{"formula": "a-HfO2 (6.7 OH/nm²)", "case": "tris(cyclopentadienyl)lanthanum adsorbed, 1.19 nm² cell", "xc": "transition-state theory on rev-vdW-DF2//r2SCAN+rVV10", "remark": "not checked against measurements; one patch of a glass that a learned potential made", "activation energy of non-dissociative desorption at 250 °C (Arrhenius) [eV]": 1.20, "common logarithm of k_des in s⁻¹ for the molecularly adsorbed species leaving intact at 150 °C": 4.3, "common logarithm of k_des in s⁻¹ for the molecularly adsorbed species leaving intact at 250 °C": 7.0, "common logarithm of k_des in s⁻¹ for the molecularly adsorbed species leaving intact at 350 °C": 8.9, "common logarithm of k_des in s⁻¹ for the molecularly adsorbed species leaving intact at 450 °C": 10.2}